Simulation summary

Compound  Space group  System  Functional  Result
Co2NiAl  I4/mmm  Cd substituting for Al, 20% Cd  GGA-PBE  unit-cell parameter a 3.556 Å; unit-cell parameter c 7.455 Å; average of the 12 shortest interatomic distances from the doping site 2.618 Å; relative change in volume per atom 3.129 %
W2Mo2Se6TeS  -  2D sheet  GGA-PBE  average distance from each atom to its closest neighbor 2.514 Å; thickness between the outermost atoms 3.615 Å; unit-cell parameter a 6.647 Å; b 11.53 Å; average distance between Te and its 3 nearest neighbours 2.720 Å; average distance between S and its 3 nearest neighbours 2.414 Å
(11-20)-oriented InAlAsSb surface  P3m1  film 6.4 angstroms in thickness  LDA  ionization potential 5.16 eV
ζ′-Au5Sn  -  neutral missing Au atom (next to 9 Au and 3 Sn), supercell size: 24 atoms  r²SCAN  average outward relaxation of the first-neighbor shell around the defect -0.067 Å; largest displacement magnitude among host-lattice atoms 0.159 Å